According to PBEsol ΔSCF on r²SCAN geometries, interstitial Ag in wurtzite GaN (P63mc) (charge +1, atom: Ag with 5 N at 2.06 to 2.55 Å and 5 Ga at 2.29 to 2.57 Å, part of the defect) (remark: such values missed their lab check, which had only other elements) has an Ag 3d BE shift referenced to the silver-on-gallium defect with charge -2 of 3.27 eV.